Computed values

Compound, Case, Method, Remark, Result
bixbyite indium oxide, "substitutional Sb on the In site, charge +2, on the In site with 6 O at 2.18 Å, atom: O with 1 Sb at 2.01 Å and 3 In at 2.22 to 2.33 Å, 2.0 Å from the defect", PBEsol ΔSCF on r2SCAN geometries, such values missed their lab check, ΔEB(O 1s) relative to the perfect crystal 1.28 eV
InGaZnO4 (amorphous), "Ga atom (neighbours O at 1.82, 1.83, 1.98, 1.98 and 2.15 Å; nearest metal In at 3.03 Å; 2.52 Å from the defect) at interstitial H (charge +1; as a hydroxyl; nearest metals Ga at 2.5 Å, In at 2.7 Å, In at 2.8 Å, Ga at 3.1 Å and In at 3.1 Å)", r2SCAN ΔSCF, "not checked against measurements; a learned potential made the glass; without the cell's charged background, about 0.2 eV higher per unit of positive charge", Ga 2p core-level binding energy shift relative to the Ga average in the defect-free film 0.23 eV